O at the site of a nitrogen dangling bond with two Ga neighbours and one Al neighbour, near a Si3N4–polar Al0.25Ga0.75N interface, at a depth of 1.0 Å in Al0.25Ga0.75N, measured from interface 2 between its N face (000-1) and Si3N4 | HSE06 (remark: one site in one model; the defect moves or rebonds away from this site; not checked against measurements) | passivation reaction energy (negative if exothermic) exchanging atoms with O2 molecules and N2 molecules (Fermi level at mid-gap of Al0.25Ga0.75N): -3.71 eV